DFT results

HSE06 hybrid DFT gives CsNbO2F2 (Amm2) a calculated direct band gap of 5.18 eV.
r2SCAN meta-GGA gives Sc2B (R-3m) a solar absorptivity of a planar surface of 49 %, a plasmonic quality factor −ε1/ε2 at 633 nm of 0.13, a R at 633 nm of 49 %, a reflectivity difference ΔR between polarisations at λ = 633 nm of 6 points and a ratio of the second-largest to the largest principal plasma energy of 1.
r2SCAN+rVV10 predicts that NiAs-type NiTe (P6₃/mmc) has a net spin moment of 0.00 μ_B/atom.
HSE06 hybrid DFT gives Ta₂KCsS₆ (P1) a calculated band-gap energy of 1.99 eV.
rev-vdW-DF2 gives AuICl2 (C2221) an atomic volume of 29.7 Å3/atom.
r2SCAN meta-GGA predicts that Zr₃O₄F₄ (P6̄) has a mass density of 4.48 g/cm³, a formation energy ΔEcp relative to the most competing phases of 103 meV/atom and a cohesive energy per atom of 6.68 eV per atom.
r2SCAN meta-GGA gives LiAuGe (F-43m) a spectral width of the hyperbolic region of 0.00 eV, a CIELAB chroma of 8, a lightness index L* of 93, an a* of -2, a b* value of 8 and a smallest principal plasma frequency ħω_p of 7.40 eV.
r2SCAN+rVV10 gives Hf₂CaN₃ (P3̄m1) a mass density of 9.82 g/cm³, a formation energy ΔEcp relative to the most competing phases of -10 meV/atom, a cohesive energy per atom of 6.94 eV per atom and a density of states at the Fermi level of 0.17 per eV per atom.
r2SCAN+rVV10 gives SrSn3Se4 (R3m) an average electron effective mass of 0.32 m0.
r2SCAN meta-GGA predicts that CePtN (R-3m) has a mass density of 10.37 g/cm³, a cohesive energy per atom of 5.79 eV per atom and a density of states at the Fermi level of 0.336 per eV per atom.
r2SCAN meta-GGA gives RbBi2F7 (Pmmn) a net spin moment of 0.00 μ_B/atom.
r2SCAN+rVV10 predicts that Sn₂BF₆I (P1) has a net spin moment of 0.00 μ_B/atom.
linear response in PBEsol gives CrB-type NbB an electron-phonon coupling parameter λel-ph of 0.23.
r2SCAN+D4 predicts that AgNO₃·H₂O (P1) has a calculated band-gap energy of 2.01 eV.
r2SCAN+rVV10 gives BiInSe2 (R-3m) an enthalpy of formation of -0.43 eV per atom.
r2SCAN meta-GGA gives PtCa₃Sr (I4mm) a spectral width of the hyperbolic region of 0.00 eV, a CIELAB chroma of 11, a lightness index L* of 84, an a* of -3, a b* value of 11 and a smallest principal plasma frequency ħω_p of 2.13 eV.
r2SCAN+rVV10 gives CdBa₂Se₃ (Pnma) a ground-state exciton binding energy including lattice screening of 0.0316 eV, a ground-state exciton radius with lattice screening of 19.4 Å, an energy below which phonons contribute 90% of the ionic screening of 25 meV, a fraction of the lowest exciton's binding energy lost to lattice screening of 60 % and a direct-exciton binding energy Eb divided by the energy ħω of the highest polar modes of 1.26.
r2SCAN with independent particles and HSE06's gap predicts that AlHS₂ (Cc) (gap: HSE06, wavelength: 589, thickness: 500) has a high-frequency dielectric constant ε∞ in the independent-particle approximation of 4.07.
r2SCAN meta-GGA gives Ga₂Ca₂Sb (R3̄m) a transport spin polarization (negative if minority spins dominate) of 0.0 %, a lowest Drude plasma frequency in any crystal direction of 2.17 eV, a ħω_p (largest principal component) of 5.36 eV, a resistivity–mean free path product of 26.1 10⁻¹⁶ Ω m², a ρλ along the best axis of 13.2 10⁻¹⁶ Ω m² and a product of bulk resistivity and mean free path along the least favourable axis of 51.4 10⁻¹⁶ Ω m².
HSE06 hybrid DFT predicts that SrRa₂I₆ (I4/mmm) has a calculated band-gap energy of 4.35 eV.
r2SCAN meta-GGA gives NbAgS₂ (P6₃/mmc) an enthalpy of formation of -0.95 eV per atom.
r2SCAN meta-GGA predicts that Fe₂Ba₂LiN₃ (C2/c) has a mass density of 5.27 g/cm³, a formation energy ΔEcp relative to the most competing phases of -58 meV/atom and a cohesive energy per atom of 4.32 eV per atom.
r2SCAN+rVV10 predicts that KNa3BaP2 (R3m) has an enthalpy of formation of -0.63 eV per atom.
DD-r2SCANH with spin-orbit coupling gives AuNaS (Cmcm) a calculated band-gap energy of 3.41 eV.
r2SCAN+rVV10 gives PbICl (Pnma) a total (electronic + ionic) dielectric constant of 68.8.
HSE06 hybrid DFT gives TaHg₆Te₄F₉ (R3) a calculated direct band gap of 3.63 eV.
r2SCAN+rVV10 gives NaHCl₂ (C2/m) an enthalpy of formation of -1.35 eV per atom.
r2SCAN meta-GGA gives MnVGe (F4̄3m) a net spin moment of 0.45 μ_B/atom.
r2SCAN meta-GGA gives SrSbSeIF (P4/nmm) an energy width ΔE of the transparent range above the lowest plasmon resonance of 0.00 eV, a spectral width of the hyperbolic region of 1.48 eV, a CIELAB chroma of 16, a lightness index L* of 84, an a* of -4 and a b* value of 16.
r2SCAN meta-GGA predicts that HgRb₂Te₂ (Ibam) has a high-frequency dielectric constant of 4.93, a lowest Γ-point optical vibrational wavenumber of 37 cm^-1 and a highest phonon frequency at Γ with the non-analytical term correction of 130 cm^-1.
HSE06 hybrid DFT predicts that ThZrN2S (P3m1) has a calculated direct band gap of 2.51 eV.
r2SCAN meta-GGA gives InAg₅Sr (I4̄m2) a calculated band-gap energy of 0.00 eV.